{"formula": "CsLi3Cd2Te4", "sg": "I-4m2, #119", "xc": "hybrid DFT (HSE06)", "theoretical band gap [eV]": 2.40}
{"formula": "NaBaAlF6", "sg": "F-43m, #216", "xc": "DFT (r2SCAN)", "shear modulus of elasticity [GPa]": 32, "Young's modulus E [GPa]": 83}
{"formula": "nickel pyrophosphate", "sg": "P-31m, #162", "xc": "r2SCAN+U", "maximum on-site magnetic moment [Bohr magnetons]": 1.73, "μ_0M_s [T]": 0.00, "energy of the lowest non-ferromagnetic order relative to the ferromagnetic state [meV per magnetic atom]": -8}
{"formula": "HfTi4MnSb2", "sg": "I4/mcm, #140", "xc": "DFT (r2SCAN)", "average volume per atom [A^3/atom]": 18.4}